Calculated properties

Calculations on a shorted capacitor of wurtzite Al0.67Sc0.33N (0001) on Ti-ended TiN(111) and under Al(111) (8 cation planes thick, ordered alloy with zigzag chains of the rarer cation, rock-salt TiN and fcc Al strained to fit the film, abrupt single-domain model, polarized toward the top interface) with r2SCAN+rVV10 (remark: the same calculation in HSE06 missed its lab check; the bottom electrode is strained by up to 5.6%) yield an electron injection barrier at the electrode from which the polarization points away of 0.62 eV, a Φn (P pointing toward the interface) of 1.10 eV, a hole Schottky barrier height with polarization pointing away from the interface of 2.69 eV and a p-type Schottky barrier with polarisation pointing towards the interface of 2.21 eV.

With HSE06 ΔSCF on r2SCAN+rVV10 geometries, we obtain for a C atom (in C5H13O2Si; bonded to 2 H and 2 C) of the adsorbed product of the step O-H* + Si(nPr)(OMe)3 → O-Si(nPr)(OMe)2* + MeOH on amorphous SiO2 with 4.1 OH per nm² (coverage 0.69 per nm²) (remark: not checked against measurements; one small patch, and a learned potential made the glass; the surface is metastable, as it has a lower form; the product may have lower forms) a core-level C 1s binding-energy shift (relative to C bonded to 2 H and 2 C in gaseous Si(nPr)(OMe)3) of 0.29 eV.

Calculations on a SrRuO3/t-BaTiO3 (P4mm)/SrRuO3 (001) junction with SrO-terminated electrodes at zero bias (short circuit) (monodomain ferroelectric of 13 cation planes with TiO2 terminations, cubic-perovskite-type SrRuO3 epitaxially strained to it, atomically sharp interfaces) with HSE06 band edges on the r2SCAN+rVV10 line-up (remark: this method missed its lab check) yield an electron injection barrier at the electrode from which the polarization points away of 1.41 eV, a Φn (P pointing toward the interface) of 0.87 eV, a hole Schottky barrier height with polarization pointing away from the interface of 1.89 eV and a p-type Schottky barrier with polarisation pointing towards the interface of 2.43 eV.

Calculations on YIr2Si2 [I4/mmm] (r2SCAN lattice parameters and atomic positions) with PBEsol + Boltzmann transport with a constant mean free path (remark: not checked against measurements) yield an orbital contribution to the transverse MR ratio (3-axis avg., B·λ = 100 T·nm) of 0.58 %, an orbital contribution to the transverse MR ratio (3-axis avg., B·λ = 1000 T·nm) of 19 %, a longitudinal orbital MR (three-axis average, field × mean free path = 100 T nm) of 0.38 % and a longitudinal orbital MR (three-axis average, field × mean free path = 1000 T nm) of 12 %.

With rev-vdW-DF2, we obtain for the reaction MoH2Cp2* → MoHCp2* + H* on Mo(321) (remark: this method puts whole depositions too far uphill) a reaction energy with each species adsorbed separately of -1.11 eV.

Calculations on the gas-phase dissociative electron attachment e⁻ + GeH(OMe) → Ge(OMe)⁻ + H with r2SCAN-D4//ωB97X-D3(BJ) (remark: not checked against measurements) yield a thermochemical reaction threshold ΔE(0 K) of 2.01 eV.

Calculations on a substitutional Ca impurity at the Al site in α-aluminum(III) oxide (spin-polarized, total moment 2 μB at charge state +1 and 1 μB at charge state 0) with HSE06 + one-dimensional multiphonon theory (remark: the carrier changes its orbital on the way; from an extrapolated curve; such values missed their lab check badly, and real capture can be far faster) yield a hole capture cross section by direct multiphonon emission at 300 K for the defect in charge state 0 of 1.9e-15 cm², a hole capture cross section by direct multiphonon emission at 150 K for the defect in charge state 0 of 2.4e-15 cm², a hole capture cross section by direct multiphonon emission at 450 K for the defect in charge state 0 of 1.8e-15 cm², a hole capture coefficient Cp at 300 K by direct multiphonon capture, initial charge state 0 of 1.5e-08 cm³/s and an apparent activation energy Eσ for hole capture at charge 0, from the cross-section near 300 K of -0.01 eV.

Calculations on the reaction [C4H9S]* + HfCl4 → Cl* + [C4H9S]HfCl3 at a full inhibitor layer of butanethiol (bound by BuSH + OH* → C4H9S* + H2O; 3.0 per nm²) on monoclinic ZrO2(-111), hydroxylated (4.5 bridging OH per nm²) (1.33 nm² surface unit cell) with ωB97M-V//r2SCAN+rVV10 (remark: not checked against measurements) yield a ΔEr for non-interacting reactants going to non-interacting products of 0.87 eV.

Calculations on the (111) surface of NiSi2 [Fm-3m] (outer planes as cut: Si/Ni/Si/Si at depths of 0.0/0.8/1.6/3.1 Å) with r2SCAN+rVV10//rev-vdW-DF2 (remark: not checked against measurements) yield a work function φ of 4.73 eV. When NiSi2 (Fm-3m) is measured, the work function is 5.03 eV.

With r2SCAN, we obtain for polar orthorhombic (Pca21) Hf0.5Zr0.5O2 with Ga on 6.25% of the cation sites and compensating vacancies on 1.56% of the O sites ((001) film at -2% biaxial strain, one quasi-random Hf15Zr15Ga2O63 cell, uniform polarization reversal through the tetragonal structure) (remark: not checked against measurements) a switching barrier Eb of 54.4 meV per formula unit, an energy of the switched state relative to the initial state, with the dopant sites unchanged of 38.5 meV per formula unit and a ferroelectric polarization Ps along c, half of the total reversal 2P_s of 50.9 μC/cm².

Calculations on one zirconium atom on an unsupported 1T-HfS2 monolayer with two sulfur vacancies, one on each side, at the closest possible distance with HSE06+rVV10 on r2SCAN+rVV10 geometries (remark: the same calculation in r2SCAN+rVV10 missed its lab check; includes a lasting relaxation of the sheet; a site away from the opening is lower) yield an E_bind at the most favourable binding site, free-atom reference, positive when bound of 5.97 eV and a ΔE_min (ref. adatom on pristine sheet) of -0.97 eV.

Calculations on an In atom (bonded to 6 O at 2.07 to 2.29 Å; 2.6 Å into the amorphous InGaZnO4 from the interface) in a stack of a-SiO2 on a-InGaZnO4 (model 2) with HSE06 ΔSCF (remark: atoms' shifts narrowly missed their lab check; one small model of the interface) yield an In 3d BE shift (reference: mean peak position inside the amorphous InGaZnO4 film) of 0.03 eV.

With LAK on r2SCAN geometries, we obtain for a Ga atom (with a share of the trapped electrons; neighbours O at 1.89, 1.97 and 2.03 Å; nearest metal Zn at 2.46 Å; 2.71 Å from the defect) at interstitial H (charge -1; as a hydroxyl; nearest metals In at 2.6 Å, In at 2.6 Å, Ga at 2.7 Å, Ga at 2.8 Å and In at 2.8 Å) in amorphous InGaZnO4 with a low mass density of 5.24 g cm⁻³ (remark: such values missed their lab check; a learned potential made the glass; metals trap two of the electrons, and in HSE06 such forms are almost never as stable as charge +1) a ⁷¹Ga C_Q of -32.3 MHz and an asymmetry parameter of the nuclear quadrupole interaction of 0.43.

Calculations on one impact of a neutral 25 eV Cl atom on bare monoclinic HfO2(-111) slab (incident along the normal, aimed at a point 0.1 Å from the highest Hf atom, on a line that passes 1.69 Å from O at the top and 0.10 Å from Hf 0.9 Å below the top, slab at 0 K, depths below the host's highest atom, negative above it) with r2SCAN molecular dynamics (remark: one trajectory, not a mean) yield a total kinetic energy of the slab atoms after 0.8 fs of 0.00 eV, a total kinetic energy of the slab atoms after 6.2 fs of 0.00 eV, a total kinetic energy of the slab atoms after 11.5 fs of 0.01 eV, a total kinetic energy of the slab atoms after 16.8 fs of 0.04 eV, a total kinetic energy of the slab atoms after 22.3 fs of 0.18 eV and a total kinetic energy of the slab atoms after 28.5 fs of 4.23 eV.

With RPBE-D3//r2SCAN+rVV10, we obtain for CH4 adsorbate on a clean In0.5Ga0.5As(110) substrate (adsorbed as the whole molecule, 0.69 per square nanometre) (remark: the same calculation in r2SCAN+rVV10 missed its lab check; the alloy is an ordered stand-in) an adsorption energy (negative if bound) of -0.15 eV.

Calculations on B33 HfNi [Cmcm] (r2SCAN structure, axes a < c < b) with r2SCAN+SOC yield a ballistic-limit conductance per cross-sectional area, current crossing the (001) plane of 0.428 ×10¹⁵ S/m², a ballistic-limit conductance per cross-sectional area, current crossing the (100) plane of 0.581 ×10¹⁵ S/m², a ballistic-limit conductance per cross-sectional area, current crossing the (010) plane of 0.497 ×10¹⁵ S/m², a ballistic-limit conductance per cross-sectional area, current crossing the (110) plane of 0.576 ×10¹⁵ S/m², a ballistic-limit conductance per cross-sectional area, current crossing the (101) plane of 0.567 ×10¹⁵ S/m² and a ballistic-limit conductance per cross-sectional area, current crossing the (011) plane of 0.446 ×10¹⁵ S/m².